First-principles data

Q: What does r2SCAN ΔSCF on r2SCAN+rVV10 geometries give for a surface Cu atom (bonded to 9 Cu, and to Al of the adsorbate; level with the adsorbate-free surface's top heavy atom; one of 2 alike) beside intact adsorbed AlMe2F on pristine copper (111) substrate (adsorbed at an areal density of 1.14/nm²) (remark: its lab check passed, but had no case like this)?
A: The copper 2p3/2 electron binding energy below the Fermi level after calibration against a single experimental peak is 932.72 eV, the Cu 2p3/2 binding energy shift relative to the substrate peak is -0.08 eV, the initial-state contribution to the Cu 2p3/2 core-level shift relative to the substrate peak is -0.12 eV and the final-state contribution to the Cu 2p3/2 core-level shift relative to the substrate peak is 0.04 eV.